First-principles data

| Formula | Symmetry | Method | Remark | Energy relative to the composition-weighted average of Li2O and Li2Te in their Fm-3m forms [meV atom⁻¹] |
|---|---|---|---|---|
| Li8Te3O | Pm-3m | r²SCAN | doubtful: the cell and its end members may not have kept one structure | 189.0 |